{"compound": "monoclinic zirconia", "system": "pair made of C replacing O and an O vacancy defect, charge +1, spin 1/2, on the O site with 4 Zr at a mean 2.21 Å and the O site with 3 Zr at a mean 2.09 Å, about C1 symmetry, nucleus: Zr with 6 O at 2.06 to 2.32 Å and 1 C at 2.39 Å, 2.39 Å from the atom with the most spin", "method": "HSE06", "remark": "this charge is never the stable one", "net spin within the atom's Voronoi cell [electrons]": 0.029, "s-orbital spin population in the atom's PAW sphere [electrons]": 0.003, "spin-up minus spin-down p occupation in the atom's PAW sphere [electrons]": 0.003, "integrated d spin density inside the atomic PAW sphere [electrons]": 0.014, "f-orbital spin population in the atom's PAW sphere [electrons]": 0.001}
{"compound": "IGZO (InGaZnO4)", "space_group": "P2/m", "system": "Co replacing Ga, Ga and Zn ordered in rows, charge +1, spin 3/2, about Cs symmetry, nucleus: Co with 5 O at 1.84 to 1.96 Å, part of the defect and with the most spin", "method": "PBEsol on HSE06 geometries", "remark": "the ground state is unsure", "net spin within the atom's Voronoi cell [electrons]": 2.045}
{"compound": "zinc-blende Si0.5Ge0.5", "system": "pair made of a Ge vacancy defect and a Si vacancy defect, an ordered alloy, charge -3, spin 1/2, about C1 symmetry, nucleus: Ge with 3 Si at 2.42 to 2.45 Å, 3.41 Å from the atom with the most spin", "method": "HSE06", "remark": "sensitive to the k-mesh", "net spin within the atom's Voronoi cell [electrons]": 0.125, "s-orbital spin population in the atom's PAW sphere [electrons]": 0.031, "spin-up minus spin-down p occupation in the atom's PAW sphere [electrons]": 0.048, "integrated d spin density inside the atomic PAW sphere [electrons]": 0.001}
{"compound": "monoclinic hafnium oxide", "space_group": "P21/c", "system": "pair made of Al replacing Hf and N replacing O, charge -1, spin 1/2, on the O site with 3 Hf at a mean 2.08 Å, about C1 symmetry, nucleus: Hf with 6 O at 2.03 to 2.28 Å and 1 N at 2.17 Å, 2.17 Å from the atom with the most spin", "method": "r²SCAN on HSE06 geometries", "remark": "this charge is never the stable one", "net spin within the atom's Voronoi cell [electrons]": 0.000}
{"compound": "gallium phosphide (GaP)", "system": "O replacing P, charge 0, spin 1/2, about C3v symmetry, nucleus: P with 4 Ga at 2.35 to 2.39 Å, 4.42 Å from the atom with the most spin, mean of 6 alike", "method": "DD-PBE0 on HSE06 geometries", "net spin within the atom's Voronoi cell [electrons]": 0.009}
{"compound": "diamond cubic Si", "space_group": "Fd-3m", "system": "S on Si's site next to a vacancy of Si, charge -1, spin 1/2, about Cs symmetry, nucleus: Si with 4 Si at 2.36 to 2.40 Å, 4.14 Å from the atom with the most spin, mean of 2 alike", "method": "r²SCAN on HSE06 geometries", "remark": "sensitive to the k-mesh", "net spin within the atom's Voronoi cell [electrons]": 0.034}
{"compound": "low quartz (silica)", "system": "pair made of P replacing Si and P replacing Si, charge +1, spin 1/2, about C1 symmetry, nucleus: P with 4 O at 1.56 to 1.93 Å, part of the defect and with the most spin", "method": "DD-PBE0 on HSE06 geometries", "remark": "this charge is never the stable one", "net spin within the atom's Voronoi cell [electrons]": 0.551}
{"compound": "beta-silicon nitride", "system": "pair made of a N vacancy defect and a Si vacancy defect, charge +1, spin 1, on the N site with 3 Si at a mean 1.73 Å, about C1 symmetry, nucleus: Si with 4 N at 1.69 to 1.74 Å, 1.69 Å from the atom with the most spin", "method": "PBEsol on HSE06 geometries", "net spin within the atom's Voronoi cell [electrons]": 0.013}